First-principles data

- bare Si(100), with buckled dimers (p(2×2)), one impact of a neutral 50 eV Xe atom, incident along the normal, on a line that passes 1.79 Å from Si at the top and 0.84 Å from Si 1.4 Å below the top, slab at 0 K, depths below the host's highest atom, negative above it: r2SCAN molecular dynamics (remark: one trajectory, not a mean) projectile nearest-neighbour distance after 1.3 fs 4.14 Å, projectile nearest-neighbour distance after 8.9 fs 3.57 Å, projectile nearest-neighbour distance after 16.5 fs 3.03 Å, projectile nearest-neighbour distance after 24.1 fs 2.58 Å, projectile nearest-neighbour distance after 31.9 fs 2.27 Å, projectile nearest-neighbour distance after 40.1 fs 2.21 Å